| compound | space group | method | result |
|---|---|---|---|
| Cs2KTiBr6 | Immm | r2SCAN+U+rVV10 | computed least direct gap 1.60 eV |
| Al2SnSe4 | Cccm, no. 66 | r2SCAN+rVV10 | electron effective mass 0.61 electron masses |
| CaRhSb | Pnma | r2SCAN meta-GGA | volume 21.7 Å³ per atom |
| VRh2Pt8 | C2/m, no. 12 | r2SCAN meta-GGA | computed band gap with spin-orbit coupling 0.00 eV |
| La3Ag2Ga7 | R-3m | r2SCAN meta-GGA | resistivity times mean free path along worst axis 30.4 ×10⁻¹⁶ Ω m² |
| LaYRu2Si2 | P4mm, no. 99 | r2SCAN meta-GGA | shear modulus 50.2 GPa; Young's modulus 126 GPa; Poisson ratio 0.26; density 6.58 g/cm³; hydrostatic bulk modulus 77.9 GPa; universal anisotropy index 1.5 |
| Ce2NCl3 | Ibam, no. 72 | r2SCAN+U | magnetic moment 0.00 μB per atom |
| α-CsPbI3 | Pm-3m, no. 221 | r2SCAN+rVV10 | elastic constant (C11) 44.7 GPa; elastic constant (C12) 4.9 GPa; elastic constant (C44) 4.5 GPa |
| NaZnGaF6 | P-31c | r2SCAN meta-GGA | nearest neighbours (Ga–F) 1.90 Å; nearest neighbours (Zn–F) 2.03 Å; nearest neighbours (Na–F) 2.32 Å |
| Mg12Pd6Ga | R-3, no. 148 | r2SCAN meta-GGA | formation energy -0.45 eV per atom |
| ZrCoIr2 | P4/mmm, no. 123 | r2SCAN meta-GGA | shear modulus 99.1 GPa; Young's modulus 259 GPa; Poisson ratio 0.31; density 14.9 g/cm³; hydrostatic bulk modulus 223 GPa; universal anisotropy index 1.3 |
| SrNi3As2 | C2/m, no. 12 | r2SCAN meta-GGA | absorption of a small sphere in water (400 to 700 nm) 24 μm²/μm³; absorption of a small sphere in water (700 to 1350 nm) 8.6 μm²/μm³ |
| Ti(IO3)4 | P-1 | r2SCAN shifted to the HSE06 gap | refractive index at 589 nm (at 27° from b) 2.06; refractive index at 589 nm (at 30° from c) 2.18; refractive index at 589 nm (at 21° from a) 2.30 |
| MoRh2 | Pnma, no. 62 | r2SCAN meta-GGA | electrons per atom (filled shells, Mo 4d) 5.1; band centre from the Fermi level (filled shells, Mo 4d) -3.03 eV; electrons per atom (filled shells, Rh 4d) 8.2; band centre from the Fermi level (filled shells, Rh 4d) -3.29 eV |
| Cs6HgCl8 | R-3, no. 148 | r2SCAN with spin–orbit coupling | valence spin splitting 0.00 meV; valence spin splitting coefficient α 0.00 eV Å; conduction spin splitting 0.00 meV; conduction spin splitting coefficient α 0.00 eV Å |
| La2MgRhO6 | P-1, no. 2 | r2SCAN meta-GGA | field gradient Vzz (La) 9.80 ×10²¹ V/m²; field gradient's asymmetry (La) 0.82; quadrupole coupling size (La) 48.8 MHz; highest NQR line (La) 9.70 MHz; field gradient Vzz (Mg) 0.35 ×10²¹ V/m²; field gradient's asymmetry (Mg) 0.48 |